DFT-HSE06 run on Mg2Zn2Se3Te (Cm), (010) surface, 8.3 Å film finished: VBM depth below vacuum = 6.43 eV
DFT (LDA) run on orthorhombic Y₄AlS₃ (Cmmm, No. 65), P_S (site 2 of 2), 1 out of 12 (remark: doubtful: it includes the strain energy of another functional's geometry) finished: substitution energy = 1.11 eV